Simulation summary

1. FeNiSb6 [C2/m]: r2SCAN shear elastic modulus 61 GPa, Young modulus 148 GPa
2. IrSbI [P-3m1]: r2SCAN+rVV10 shear elastic modulus 23 GPa, Young modulus 59 GPa
3. Li2PdAu [Fm-3m]: r2SCAN shear elastic modulus 21 GPa, Young modulus 57 GPa
4. Ba2Al2Se5 [Pbca]: r2SCAN+rVV10 shear elastic modulus 20 GPa, Young modulus 52 GPa
5. Lu6Zr21C26 [Fm-3m]: r2SCAN shear elastic modulus 147 GPa, Young modulus 356 GPa
6. CsMg(BF4)3 [R-3]: r2SCAN shear elastic modulus 6 GPa, Young modulus 15 GPa
7. Mg7Fe2O9 [C2/m]: r2SCAN+U shear elastic modulus 115 GPa, Young modulus 282 GPa
8. HfZr2O6 [Pbca]: r2SCAN shear elastic modulus 99 GPa, Young modulus 257 GPa
9. PbCd14Te16 [P-42m]: r2SCAN+rVV10 shear elastic modulus 13 GPa, Young modulus 35 GPa
10. Rb2TcO4 [I4/mmm]: r2SCAN shear elastic modulus 32 GPa, Young modulus 82 GPa
11. ZrMoO5 [C2/c]: r2SCAN shear elastic modulus 29 GPa, Young modulus 69 GPa
12. arsenic dioxide [Pna21]: r2SCAN+rVV10 shear elastic modulus 102 GPa, Young modulus 248 GPa
13. BaLaPd2 [Pmmn]: r2SCAN shear elastic modulus 14 GPa, Young modulus 37 GPa
14. Li2BeB4C4 [P21/m]: r2SCAN+rVV10 shear elastic modulus 148 GPa, Young modulus 347 GPa
15. LuZnBe(PO4)F4 [I-4m2]: r2SCAN shear elastic modulus 54 GPa, Young modulus 143 GPa
16. CsZr6Se8 [P-3]: r2SCAN shear elastic modulus 37 GPa, Young modulus 95 GPa
17. Hf5O9S [P-1]: r2SCAN shear elastic modulus 90 GPa, Young modulus 232 GPa
18. γ-zinc(II) chloride: r2SCAN+rVV10 shear elastic modulus 11 GPa, Young modulus 28 GPa
19. SbS2 [C2/m]: r2SCAN+rVV10 shear elastic modulus 17 GPa, Young modulus 42 GPa
20. TlAlTiGeO6 [C2]: r2SCAN shear elastic modulus 15 GPa, Young modulus 34 GPa
21. NaPrTe2 [I41/amd]: r2SCAN+rVV10 shear elastic modulus 22 GPa, Young modulus 55 GPa
22. HfZrC2 [R-3m]: r2SCAN shear elastic modulus 183 GPa, Young modulus 436 GPa
23. Nb2CBi2 [P-3m1]: r2SCAN shear elastic modulus 24 GPa, Young modulus 59 GPa
24. MnFe6Co4Al [P4/nmm]: r2SCAN shear elastic modulus 106 GPa, Young modulus 267 GPa